Computed values

| Crystal | System | Functional | Remark | Result |
|---|---|---|---|---|
| free-standing 1T-PtSe₂ monolayer with Mn at the Pt site | - | HSE06 | such sites, shapes and spins missed their lab check | nearest-neighbor distance of the Mn atom (to Se) in the +1 charge state 2.51 Å; net Bader charge of Mn in the +1 charge state 1.15 e; total spin magnetisation (q = 0) 3 μB; nearest-neighbor distance of the Mn atom (to Se) in the 0 charge state 2.52 Å; net Bader charge of Mn in the 0 charge state 1.17 e; total spin magnetisation (q = -1) 4 μB |
| cadmoselite (cadmium selenide) | Mn on the Cd site (Mn_Cd) | DD-RSH-CAM | - | closest manganese–selenium distance, charge state 0 2.59 Å; off-center displacement of Mn (charge state 0) 0.01 Å |
| paraguanajuatite (bismuth triselenide) | Mn on the Bi site (Mn_Bi) | DD-RSH-CAM | this charge state isn't settled | closest manganese–selenium distance, charge state -1 2.74 Å; off-center displacement of Mn (charge state -1) 0.13 Å |